First-principles data

According to hybrid DFT (HSE06), a H interstitial in polar orthorhombic HfO2 (space group Pca21, orthorhombic) (charge 0, spin 1/2, about C1 symmetry, nucleus: O with 1 H at 1.05 Å and 3 Hf at 2.12 to 2.32 Å, 1.05 Å from the atom with the most spin) (remark: this charge is never the stable one; the electron may be partly the host's own) has a net p-electron spin within the atom's projector augmented-wave sphere of 0.079 electrons.
At the HSE06 (partly with r²SCAN force constants) + T-matrix and Boltzmann transport level, C on the Ga site in GaP (charge +1, no free-carrier scattering, 1e20 defects/cm³) (remark: the same calculation in r2SCAN missed its lab check on dopants that give free carriers; the defect's scattering is probably a little low) shows a mean defect-induced phonon scattering rate at 0.5 THz of 0.0096 ns⁻¹, a mean defect-induced phonon scattering rate at 1 THz of 0.17 ns⁻¹, a mean defect-induced phonon scattering rate at 1.5 THz of 1.1 ns⁻¹, a mean defect-induced phonon scattering rate at 2 THz of 4.7 ns⁻¹ and a mean defect-induced phonon scattering rate at 3 THz of 35 ns⁻¹.
At the transition-state theory on RPBE with PBEsol's prefactor level, a single Co adatom on Ru(0001) with In in a quarter of its top layer (remark: not checked against measurements; the added element's arrangement is assumed) shows a single-path hopping rate in the most favourable direction at 25 °C of 0.00024 s⁻¹, a single-path hopping rate in the most favourable direction at 100 °C of 0.43 s⁻¹, a single-path hopping rate in the most favourable direction at 250 °C of 2200 s⁻¹ and a single-path hopping rate in the most favourable direction at 400 °C of 250000 s⁻¹.
According to LAK on r²SCAN geometries, an O atom (bonded to 2 In, 1 Ga and 1 Zn at 1.82 to 2.27 Å) in amorphous InGaZnO4 with a low mass density of 5.24 g cm⁻³ (defect-free, quenched sample 7) (remark: such values missed their lab check; a learned potential made the glass) has a ¹⁷O QCC (C_Q) of -3.88 MHz.
According to RPBE + Boltzmann transport with electron-phonon scattering, Heusler Rh2CuSn (space group Fm-3m, cubic) (remark: the same calculation in r2SCAN missed its lab check) has a phonon-limited electrical resistivity at 295 K of 5.46 μΩ cm and a phonon-limited electron mean free path at 295 K, calculated as ρλ divided by the phonon-limited resistivity of 25.9 nm.
According to r²SCAN+rVV10, MoCl5 adsorbed on a full inhibitor layer of tris(dimethylamino)(methyl)silane (bound by SiMe(NMe2)3 → SiC5H15N2* + C2H6N*; 1.3 per nm²), less one molecule per cell, on bare molybdenum(110) (1.54 nm² cell) (remark: not checked against measurements) has an energy change on adsorption of the intact molecule (negative if bound) of -7.22 eV.
At the LAK on r²SCAN geometries level, an O atom (bonded to 3 Ga and 1 Zn; 2.14 Å from the defect) at an O vacancy holding two H (charge 0; as two H on metals; the missing O was bonded to 3 Ga; nearest metals Ga at 1.6 Å, Ga at 2.0 Å, Ga at 2.1 Å, Ga at 3.5 Å and Ga at 3.5 Å) in amorphous GaZnO_x (Ga/Zn = 5/1) (remark: such values missed their lab check; a learned potential made the glass) shows a ¹⁷O QCC (C_Q) of 2.03 MHz.
According to ωB97M-V//ωB97X-D3(BJ), gas-phase negative ion formation via e⁻ + SnF2Cl2 → SnFCl2 + F⁻ (remark: not checked against measurements) has a minimum energy thermochemically required for the reaction at 0 K of 1.25 eV.